First-principles data

At the DFT-HSE06 level, a Nᵢ center in a-Hf₁₈.₁₈La₁₈.₁₈O₆₃.₆₄ (mean over sites) (remark: this method missed its lab check; a learned potential made the glass) shows a vertical charge transition level above the VBM, charge -3 to -2 of 1.15 eV and a vertical defect level below Ec, charge state -3 to -2 of 4.18 eV.